GeHfO4 [#11]; PBEsol (remark: doubtful); hole mass (harmonic mean over directions) 4.359 m_e